* platinum dialuminide (PtAl2) [Fm-3m], 1/2[1-10](111) slip, cut through the narrow interlayer gap, 0.85 Å wide: PBEsol on r2SCAN geometries (remark: not checked against measurements) γus (normal relaxation only) 2283 mJ/m²
* aluminum antimonide (AlSb) [F-43m], 1/2[1-10](111) slip, shuffle-type slip, interplanar direction extended by 3%, energy counted with the work against the fixed normal stress: r2SCAN meta-GGA (remark: not checked against measurements) γus (normal relaxation only) 1011 mJ/m², position of the unstable stacking fault as a fraction of the slip vector (normal relaxation only) 0.5, peak restoring shear stress from the GSFE curve, normal-only relaxation 7.80 GPa
* beryllium oxide (BeO) [P63mc], 1/3[-1-123](11-22) slip, interplanar spacing 0.86 Å at the slip plane: HSE06 on r2SCAN geometries (remark: not checked against measurements) γus (normal and lateral relaxation) 2939 mJ/m²
* gallium arsenide (GaAs) [F-43m], 1/2[1-10](110) slip: r2SCAN meta-GGA (remark: not checked against measurements) γus (normal relaxation only) 1608 mJ/m², position of the unstable stacking fault as a fraction of the slip vector (normal relaxation only) 0.5, peak restoring shear stress from the GSFE curve, normal-only relaxation 13.61 GPa